Simulation summary

Formula & Space group & System & Functional & Distance from H to its farthest first-shell neighbor [angstrom] & ΔV/V$_0$ [%] \\
\hline
C$_{14}$H$_{16}$Cl$_2$N$_2$O$_6$ & P$\bar{1}$ & P = 0.5 GPa & r²SCAN+D3(BJ) & 1.092 & -3.582 \\